r2SCAN+rVV10 predicts that TlCm5Se8 (space group I-4) has a Cm–Se nearest-neighbor distance of 2.90 Å and a Tl–Se nearest-neighbor distance of 3.11 Å.
r2SCAN+rVV10 gives La3MnAlSe7 (space group P63) an Al–Se nearest-neighbor distance of 2.34 Å, a Mn–Se nearest-neighbor distance of 2.69 Å and a La–Se nearest-neighbor distance of 2.99 Å.
r2SCAN+rVV10 predicts that PtAuTe4 (space group C2/m) has a Pt–Te nearest-neighbor distance of 2.70 Å and an Au–Te nearest-neighbor distance of 2.74 Å.
DFT-r2SCAN gives WCr3Ir4 (space group I4/mmm) a Cr–Ir nearest-neighbor distance of 2.68 Å and a W–Ir nearest-neighbor distance of 2.68 Å.
DFT-r2SCAN predicts that V3CrFe2 (space group P4/mmm) has a V–Fe nearest-neighbor distance of 2.54 Å and a V–Cr nearest-neighbor distance of 2.56 Å.
DFT-r2SCAN gives K2SrNb6F18 (space group R-3) a Nb–F nearest-neighbor distance of 2.09 Å, a Sr–F nearest-neighbor distance of 2.42 Å and a K–F nearest-neighbor distance of 2.80 Å.
DFT-r2SCAN gives Zr4Ga3Ge (space group Pmm2) a minimum Ga–Ga interatomic distance of 2.53 Å, a Ga–Ge nearest-neighbor distance of 2.58 Å, a Zr–Ga nearest-neighbor distance of 2.77 Å and a Zr–Ge nearest-neighbor distance of 2.79 Å.
DFT-r2SCAN gives Li2CaTiO4 (space group I-42m) a Ti–O nearest-neighbor distance of 1.82 Å, a Li–O nearest-neighbor distance of 1.97 Å and a Ca–O nearest-neighbor distance of 2.36 Å.